r2SCAN gives the B_i-C_i defect pair in molybdenum in Im3̄m, no. 229 (108-atom host supercell) (remark: not checked against measurements; the interaction reaches far, so further shells and periodic images may matter; only an order of magnitude, with no vibrational entropy) a log10 of the equilibrium pairing constant (the pairs' concentration over the product of the lone atoms', all per host atom, in dilute solution at 100 °C) of 5.9 and a log10 of the equilibrium pairing constant (the pairs' concentration over the product of the lone atoms', all per host atom, in dilute solution at 400 °C) of 3.6. RPBE on rescaled r2SCAN geometries predicts that the Rh-F complex formed by replacing two Cu atoms with one Rh and one F in copper in Fm3̄m, no. 225 (108-atom host supercell) (remark: not checked against measurements; only an order of magnitude, with no vibrational entropy) has a log10 of the equilibrium pairing constant (the pairs' concentration over the product of the lone atoms', all per host atom, in dilute solution at 100 °C) of 0.4 and a log10 of the equilibrium pairing constant (the pairs' concentration over the product of the lone atoms', all per host atom, in dilute solution at 400 °C) of 0.4.